Computed values

Task: estimate the BEEF-vdW result for the (110) surface of Pd5Sn (No. 67) (6.8 Å film).
Answer: work function 5.2 eV

Task: estimate the PBEsol result for the (100) surface of V5Al (No. 65) (8.6 Å film).
Answer: work function 5.0 eV

Q: What does optB88-vdW give for the (110) surface of Sr3Au4Cu2 (No. 12) (8.3 Å film)?
A: The work function is 3.3 eV.

Q: What does PBEsol give for the (11-20) surface of ζ-Ti4N3 (4.5 Å film)?
A: The work function is 3.2 eV.